Calculated properties

We ran DFT (r2SCAN) on Pd8Bi2Sb [Immm] and found that its reflectance (λ = 450 nm) is 53 %, its reflectance (λ = 550 nm) is 57 %, its reflectance (λ = 633 nm) is 61 % and its reflectance (λ = 650 nm) is 61 %.
We ran DFT (r2SCAN) on cubic BaSrHfSnO6 [F-43m, no. 216] and found that its mean Bader basin volume V_Bader of Ba is 21.6 Å^3, its mean Bader basin volume V_Bader of Sr is 17.3 Å^3, its mean Bader basin volume V_Bader of Hf is 9.6 Å^3, its mean Bader basin volume V_Bader of Sn is 9.4 Å^3 and its mean Bader basin volume V_Bader of O is 13.7 Å^3.
We ran DFT (r2SCAN) on tetragonal La4IrAg3 [P4/mmm, no. 123] and found that its ΔE_f is -0.38 eV per atom.
When monoclinic Na3B5O8S [P2_1/c, no. 14] is calculated with DFT (r2SCAN), the mean net atomic charge of Na from Bader analysis is 0.89 e, the mean net atomic charge of B from Bader analysis is 2.39 e, the mean net atomic charge of O from Bader analysis is -1.65 e and the mean net atomic charge of S from Bader analysis is -1.45 e.
When tetragonal Zr4GaGe [P4/mcc, no. 124] is calculated with DFT (r2SCAN), the ε_2 at 0.5 eV excluding the intraband (Drude) term is 53, the ε_2 at 0.75 eV excluding the intraband (Drude) term is 38, the ε_2 at 1 eV excluding the intraband (Drude) term is 32, the ε_2 at 1.25 eV excluding the intraband (Drude) term is 22, the ε_2 at 1.5 eV excluding the intraband (Drude) term is 18 and the ε_2 at 2 eV excluding the intraband (Drude) term is 17.
We ran DFT (r2SCAN) on tetragonal AgSn2 [I4/mcm, no. 140] and found that its mean net atomic charge of Ag from Bader analysis is -0.28 e and its mean net atomic charge of Sn from Bader analysis is 0.14 e.
We ran DFT (r2SCAN) on Sr6SnO8 [Fm-3m] and found that its principal EFG component V_zz at the Sr site is 8.59 ×10²¹ V/m², its EFG asymmetry parameter η at the Sr site is 0.69, its magnitude of the Sr quadrupole coupling constant is 63.4 MHz, its position of the highest-frequency peak in the strontium NQR spectrum is 10.1 MHz and its principal EFG component V_zz at the Sn site is 0.00 ×10²¹ V/m².
We ran DFT (r2SCAN) on hexagonal Zr4SnC2Se [P-6m2, no. 187] (remark: metallic, and in good metals electrons carry most of the heat) and found that its electronic thermal conductivity κ_e at 300 K estimated using the Wiedemann-Franz law is 25 W/m-K, its K/μ is 1.50, its longitudinal speed of sound is 6.22 km/s, its transverse speed of sound is 3.69 km/s, its average speed of sound is 4.09 km/s, its Debye temperature (Θ_D) is 471 K and its lower limit of lattice thermal conductivity is 1.1 W/m-K.
When orthorhombic Sc4IrGa3 [Pmm2, no. 25] is calculated with DFT (r2SCAN), the bulk modulus is 90 GPa.
We ran r2SCAN+U on double perovskite La2CoPtO6 and found that its occupation n_5d per La atom is 1.1, its barycentre of the filled part of the La 5d band referenced to the valence band edge E_v is -3.56 eV, its occupation n_4f per La atom is 0.2, its barycentre of the filled part of the La 4f band referenced to the valence band edge E_v is -2.49 eV, its occupation n_3d per Co atom is 7.1 and its barycentre of the filled part of the Co 3d band referenced to the valence band edge E_v is -2.95 eV.
When orthorhombic LaRu2AsN [Cmcm, no. 63] is calculated with DFT (r2SCAN), the Re ε_r at 633 nm wavelength is 2.1 and the absorptive part ε_2 of the complex permittivity for 633 nm light is 24.
We ran DFT (r2SCAN) on monoclinic NiCr11S16 [C2/m, no. 12] and found that its ΔE_f is -0.99 eV per atom.